Simulation summary

r2SCAN gives Zn4CdS3Te2 [Imm2] a me* of 0.15 m_0.

r2SCAN gives CoLa2Sr2Te2O12 [R-3] a me* of 5.67 m_0.

LMBJ gives SrBaGe2N4 [I-4] a me* of 0.39 m_0.

HSE06 predicts that an atomically thin sheet of GaTaOCl4 [C2] (2 layers) has a me* of 0.72 m_0.

PBEsol predicts that SnAl2Se [I-42d] has a me* of 0.08 m_0.

LDA predicts that an atomically thin sheet of Sn2O3 [R-3] (1 layer) has a me* of 0.87 m_0.

rVV10 gives MoWS3Se [Pmn2_1] a me* of 0.69 m_0.

r2SCAN predicts that GaYO3 [R-3c] has a me* of 0.53 m_0.

r2SCAN predicts that GaInBa2O5 [Ima2] has a me* of 0.29 m_0.

r2SCAN gives Ca2MgMoO6 [Fm-3m] (remark: doubtful) a me* of 1.08 m_0.

PBEsol predicts that Ba2SnTe3 [P-3m1] has a me* of 0.24 m_0.

MGGAC predicts that ZrSnBr6 [C2/m] (remark: doubtful) has a me* of 1.17 m_0.

HLE16 gives Nb2CuO6 [P-1] (remark: not the ground state; doubtful) a me* of 1.73 m_0.

PBEsol+D3(BJ) gives HgCd2Mg2S5 [Cm] a me* of 0.17 m_0.

PBEsol predicts that SnBa2SiS6 [C2] has a me* of 0.61 m_0.

LDA gives Al2BaSe4 [Cccm] a me* of 0.52 m_0.

r2SCAN gives Zn3CdSe2Te2 [P3m1] a me* of 0.11 m_0.

r²SCAN+D3(BJ) predicts that RhAuO2 [P6_3/mmc] has a me* of 0.56 m_0.

HSE06 gives Cs4N6BrCl [Cmmm] a me* of 0.68 m_0.

r²SCAN+rVV10 predicts that MnSrF6 [R-3m] (remark: doubtful) has a me* of 2.16 m_0.

r²SCAN+D4 gives AlSiO3 [P-31m] (remark: doubtful) a me* of 2.43 m_0.

LDA predicts that PbCd3Se4 [I-42m] has a me* of 0.60 m_0.

TM gives Zr3S2Se4 [C2/m] (remark: doubtful) a me* of 0.51 m_0.

LDA gives SrB2C2 [I4/mcm] a me* of 0.95 m_0.